gaseous W(CO)2(N2)⁻, doublet, anion of: dicarbonyl(dinitrogen)tungsten
functional: ωB97M-V//ωB97X-D3(BJ)
electronic energy of the quartet relative to the doublet: 0.31 eV

gaseous Zn(NEt2)2, name: bis(diethylamido)zinc
functional: ωB97M-V//ωB97X-D3(BJ)
remark: not checked against measurements
ionization energy without geometry relaxation: 7.35 eV
IP_ad: 7.13 eV

a shorted capacitor of wurtzite Zn0.67Mg0.33O (0001) between N-ended NbN(111) electrodes, 8 cation planes thick, ordered alloy with zigzag chains of the rarer cation, rock-salt NbN strained to fit the film, abrupt single-domain model, planes counted from the interface that the polarization points away from
functional: r²SCAN+rVV10
remark: not checked against measurements; an electrode reconstructed
mean Bader charge per cation in cation plane 1: 1.40 e
mean Bader charge per cation in cation plane 2: 1.40 e
mean Bader charge per cation in cation plane 3: 1.41 e
mean Bader charge per cation in cation plane 4: 1.41 e
mean Bader charge per cation in cation plane 5: 1.41 e
mean Bader charge per cation in cation plane 6: 1.41 e

180° ferroelectric domain wall parallel to (010) in the polar orthorhombic (Pca2_1) phase of HfO2, tetragonal-like pattern retained with a half-cell shift of the polar layers, biaxial strain of +2% normal to the polar axis
functional: LDA on r²SCAN+rVV10 geometries
remark: not checked against measurements
domain wall energy density: 371.1 mJ/m²
barrier to translate the whole wall by one step with each O remaining in its original cation tetrahedron: 15.0 mJ/m²

alpha-Al2O3 in R-3c, interstitial O, charge -2, C2 symmetry, local vibrational mode: the highest of 2
functional: HSE06 at r²SCAN's lattice
remark: its lab check passed, but had no case like this
harmonic vibrational frequency (80-site supercell, single k-point): 975 cm⁻¹

NO adsorbed on Mo(110)
functional: optB88-vdW//rev-vdW-DF2
remark: the same calculation in rev-vdW-DF2 missed its lab check
ΔE_ads (negative for stable adsorption): -3.80 eV
E_form (ref. NH3(g), H2O(g), H2(g)): 0.30 eV

the gas-phase reaction B(SH)3 → B(SH)2 + SH
functional: a collision-limit estimate on CCSD(T)//PBE0-D3(BJ)
remark: not checked against measurements
upper-bound log10 k(p→∞) at 200 °C, with k in s⁻¹: -27.6
upper-bound log10 k(p→∞) at 300 °C, with k in s⁻¹: -19.7
upper-bound log10 k(p→∞) at 400 °C, with k in s⁻¹: -14.0

NH2/NH-terminated amorphous Si3N4 (4.3 NH2/nm², 4.3 NH/nm²), reaction N-H* + Mo(NMe2)4 → N-Mo(NMe2)3* + HNMe2 (Mo(NMe2)4 = tetrakis(dimethylamido)molybdenum) at a full inhibitor layer of acetic acid (bound by AcOH + NH2* → C2H3O2* + NH3; 4.3 per nm²), less one molecule per cell,, cell footprint 1.16 nm², gas pressure set to 10 Pa
functional: transition-state theory on optB88-vdW//r²SCAN+rVV10
remark: not checked against measurements; its edge-sharing tetrahedra may be unusually reactive; its electronic state is in doubt; one patch of a glass that a learned potential made; the slab has a lower form; with estimated vibrations
log10 of the net rate per site in s⁻¹ at 150 °C, for this reaction in the absence of competing ones: -13.2
log10 of the net rate per site in s⁻¹ at 250 °C, for this reaction in the absence of competing ones: -11.6
log10 of the net rate per site in s⁻¹ at 350 °C, for this reaction in the absence of competing ones: -10.5

amorphous In-Ga-O with In:Ga = 2:1, O atom (neighbours In at 2.14 Å (which has 7 O), In at 2.15 Å (5 O), In at 2.21 Å (6 O), In at 2.41 Å (6 O); 2.91 Å from the defect) at an O vacancy holding two H (charge 0; as two H on metals; the missing O was bonded to 4 In; nearest metals In at 2.1 Å, In at 2.2 Å, In at 2.6 Å, In at 2.6 Å and In at 3.5 Å)
functional: r2SCAN
remark: such values missed their lab check; a learned potential made the glass
¹⁷O C_Q: 3.89 MHz
asymmetry parameter η of the electric field gradient tensor: 0.34

an isolated pair of neutral Si and Hg atoms, lowest electronic state found, relative to the separate atoms
functional: scalar-relativistic ωB97M-V
remark: not checked against measurements
pair potential V(r) at r = 0.6 Å: 906.5 eV
pair potential V(r) at r = 0.7 Å: 543.2 eV
pair potential V(r) at r = 0.8 Å: 339.9 eV
pair potential V(r) at r = 0.9 Å: 213.3 eV
pair potential V(r) at r = 1 Å: 133.9 eV
pair potential V(r) at r = 1.1 Å: 84.89 eV

1T-HfS2, boron at an interstitial site, μi = μi(pure element) for every species
functional: r²SCAN+rVV10 with HSE06 band edges
remark: a lower state may be missing; the guest may have taken a host atom's site; not converged with the cell's size; not checked against measurements
midgap formation energy: 1.16 eV
favored charge state for the Fermi level at the gap center: 3 e

the reactant complex of the gas-phase abstraction Ru(CH2CHCHCH2)(PhEt) + OH → Ru(cyclo[C(CH2CH2)CHCHCHCHCH])(CH2CHCHCH2) + H2O, doublet; PhEt: ethylbenzene
functional: PBE0-D3(BJ)//ωB97X-D3(BJ)
remark: not checked against measurements
ΔH_298 with respect to the isolated reactants: -130.1 kJ mol⁻¹

alpha-quartz SiO2, carbon substituting for oxygen, total spin moment of 1 μB in the +1 charge state and 2 μB in the 0 charge state, with a metastable structure in the +1 charge state
functional: DD-r²SCAN
remark: one charge is never the lowest (negative U); such values missed their lab check
classical (Franck-Condon) emission energy for radiative electron capture at charge +1: 6.34 eV
Franck-Condon photoionization energy for electron release from charge 0: 8.94 eV
vertical optical emission energy, defect to valence band, charge 0 before capture: 1.64 eV
vertical absorption energy for exciting a valence band electron to the defect at charge +1: 4.24 eV

Al(C2H5)2Cl on the Al/Ir-terminated (110) surface of IrAl
functional: detailed balance with unit sticking on RPBE//rev-vdW-DF2
remark: the same calculation in rev-vdW-DF2 missed its lab check on binding energies
log10 of the desorption rate constant in s⁻¹ at 200 °C: 11.6
log10 of the desorption rate constant in s⁻¹ at 300 °C: 12.8
log10 of the desorption rate constant in s⁻¹ at 400 °C: 13.7

non-crystalline SiCN hydrogenated to 39 at.% H (cell formula Si36N22C28H54), one HF molecule
functional: transition-state theory on r²SCAN+rVV10
remark: not checked against measurements; the glass is a bond-switching model; for the intact gas, which may also react with the glass; uncertain by an order of magnitude or more; a real film may be far more permeable; in some cells a lower path may be missing, or the barrier is only a lower bound for its path, or the top is approximate, as no saddle converged, or what the saddle joins is unconfirmed
common logarithm of the infinite-dilution permeability in mol m⁻¹ s⁻¹ Pa⁻¹ at T = 200 °C (median of 5 supercells): -12.3
common logarithm of the infinite-dilution permeability in mol m⁻¹ s⁻¹ Pa⁻¹ at T = 400 °C (median of 5 supercells): -12.8

Cl at the Rh(111)/TiN(111) coincidence interface with Ti-terminated TiN, solute at the most compressed of the Rh sites, 1.00 nm² of interface per solute, matching 16:13 surface unit cells, rotated 13.9°, TiN at -0.4% and -0.4% strain
functional: r2SCAN
remark: not checked against measurements; an idealized interface, with no sites tried inside the TiN
segregation energy from substitutional solution in bulk rhodium (negative when the solute is bound): -0.51 eV